Crystal & Case & Method & Remark & Thermodynamic energy threshold E$_{thr}$ at 0 K [eV] \\
\hline
gas-phase ion-pair formation e⁻ + Mg(OH)(OiPr) → Mg(OiPr)⁺ (rearranged) + OH⁻ + e⁻ & - & PBE0-D3(BJ)//ωB97X-D3(BJ) & not checked against measurements & 9.96 \\
dissociative electron capture by gaseous CoI(CO) to form the CoI⁻ anion and neutral CO & - & PBE0-D3(BJ)//ωB97X-D3(BJ) & not checked against measurements; a ground state's spin is unsure & 0.35 \\
gas-phase dissociative ionization e⁻ + Ga(CH2SiMe3)Cl2 → GaCl2 + CH2SiMe3⁺ (rearranged) + 2 e⁻ & - & r²SCAN-D4//ωB97X-D3(BJ) & not checked against measurements & 9.62 \\
gas-phase dissociative ionization e⁻ + ZnH(OEt) → Zn(OEt)⁺ + H + 2 e⁻ & - & B2GP-PLYP-D3(BJ)//ωB97X-D3(BJ) & not checked against measurements & 11.53 \\
the gas-phase dissociative electron attachment e⁻ + SF3Br → SF2Br + F⁻ & - & PBE0-D3(BJ)//ωB97X-D3(BJ) & not checked against measurements & 0.35 \\
gas-phase dissociative electron attachment e⁻ + Hdmap → (CH3)2NCH2C(CH3)OH⁻ + H & parent molecule: 1-dimethylamino-2-propanol & ωB97M-V//ωB97X-D3(BJ) & not checked against measurements & 3.95 \\
the gas-phase dissociative electron attachment e⁻ + Mo(C4H6) → Mo⁻ + 1,3-C4H6 & ligand: butadiene & B2GP-PLYP-D3(BJ)//ωB97X-D3(BJ) & not checked against measurements; a ground state's spin is unsure & 0.85 \\
the gas-phase dissociative ionization e⁻ + CoCp(C2H4) → Co(C2H4)⁺ + Cp + 2 e⁻ & - & B2GP-PLYP-D3(BJ)//ωB97X-D3(BJ) & not checked against measurements; spin-contaminated & 9.61 \\
gas-phase electron-impact reaction e + In(OSiH$_{3}$) → In + SiH$_{3}$O⁺ + 2e with rearrangement of the cation & - & PBE0-D3(BJ)//ωB97X-D3(BJ) & not checked against measurements & 10.54 \\
e + W(CO)$_{5}$(NH$_{3}$) → CO + W(CO)$_{4}$(NH$_{3}$)+ + 2e (dissociative ionization, gas phase) & - & ωB97M-V//ωB97X-D3(BJ) & not checked against measurements; far from the other functionals & 8.76 \\
O⁻ production by DEA to gas-phase PO$_{2}$H with P(O)H as the neutral fragment & - & B2GP-PLYP-D3(BJ)//ωB97X-D3(BJ) & not checked against measurements & 4.39 \\
the gas-phase dissociative ionization e⁻ + InMe2(NSi2H6) → InMe2⁺ + NSi2H6 + 2 e⁻ & - & ωB97M-V//ωB97X-D3(BJ) & not checked against measurements & 9.52 \\
the gas-phase dissociative ionization e⁻ + Mn(iPr-amd) → Mn + iPr-amd⁺ (rearranged) + 2 e⁻ & iPr-amd: N,N'-diisopropylacetamidinato & PBE0-D3(BJ)//ωB97X-D3(BJ) & not checked against measurements & 8.50 \\
gas-phase ion-pair formation e⁻ + TeH(NEtMe) → Te(NEtMe)⁺ + H⁻ + e⁻ & - & B2GP-PLYP-D3(BJ)//ωB97X-D3(BJ) & not checked against measurements; a ground state's spin is unsure & 9.20 \\
the gas-phase dissociative electron attachment e⁻ + MgEtCl → MgEt + Cl⁻ & - & PBE0-D3(BJ)//ωB97X-D3(BJ) & not checked against measurements & 1.20 \\
gas-phase dissociative ionization e⁻ + Hdmamp → (CH3)2NCH2C(CH3)2⁺ (rearranged) + OH + 2 e⁻ & parent molecule: 1-dimethylamino-2-methyl-2-propanol & B2GP-PLYP-D3(BJ)//ωB97X-D3(BJ) & this method's mean absolute error is over its lab check's limit & 9.37 \\
dissociative (e,2e) reaction of gas-phase FeOBr$_{2}$ leading to neutral FeBr$_{2}$ and the O⁺ ion & - & B2GP-PLYP-D3(BJ)//ωB97X-D3(BJ) & not checked against measurements; the double hybrid and the other functionals disagree; spin-contaminated & 15.06 \\
reaction CHF=CH(g) + e⁻ → CHFC(g) + H⁺(g) + 2e⁻ & parent molecule: 2-fluorovinyl radical & B2GP-PLYP-D3(BJ)//ωB97X-D3(BJ) & not checked against measurements & 17.65 \\
gas-phase electron–CFClBrI collision process yielding the CFBrI⁺ fragment ion, a neutral Cl atom and 2 free electrons & - & r²SCAN-D4//ωB97X-D3(BJ) & - & 10.82 \\
AsO⁻ formation by electron attachment to gas-phase AsOCl with loss of a neutral chlorine atom & - & ωB97M-V//ωB97X-D3(BJ) & not checked against measurements & 2.16 \\
gas-phase electron–RuClBr collision process yielding the RuCl⁺ fragment ion, a neutral Br atom and 2 free electrons & - & r²SCAN-D4//ωB97X-D3(BJ) & not checked against measurements & 11.75 \\
gas-phase ion-pair formation e⁻ + AlMe(OSiH3) → Al(OSiH3)⁺ + CH3⁻ + e⁻ & - & ωB97M-V//ωB97X-D3(BJ) & not checked against measurements & 10.19 \\
the gas-phase dissociative ionization e⁻ + MoCl3(OtBu) → MoCl3 + OtBu⁺ (rearranged) + 2 e⁻ & - & ωB97M-V//ωB97X-D3(BJ) & not checked against measurements & 9.24 \\
gas-phase ion-pair formation e⁻ + Ru(allyl)I(CO) → Ru(allyl)I⁻ + CO⁺ + e⁻ & - & PBE0-D3(BJ)//ωB97X-D3(BJ) & not checked against measurements & 14.32 \\